Computed values

formula & symmetry & system & method & ionization potential [eV] \\
\hline
CaPSe$_3$ (100) & P2$_1$/c, #14 & 11.3 Å film & vdW-DF2 & 5.75 \\
antifluorite magnesium germanide (110) & - & 11.2 Å film & GGA-PBEsol & 3.95 \\
CsYHgSe$_3$ (110) & Cmcm, #63 & 12.2 Å film & MS0 & 5.23 \\
CaBi$_2$O$_4$ (001) & C2/m, #12 & 12.2 Å film & vdW-DF-C09 & 5.65 \\
Cs2SnCl4Br2 & I4/mmm & (100) surface, 11.3 Å film & r²SCAN & 7.20 \\
InSbSe3 & - & neutral Se vacancy (next to 1 In and 2 Sb) in a sheet, 20-atom cell & GGA-PBEsol & 4.89 \\
CASN (100) & P2$_1$, #4 & 4.9 Å film & r²SCAN & 3.43 \\
RbCaCl3 & R3c & (11-20) surface, 7.5 Å film & r²SCAN & 7.37 \\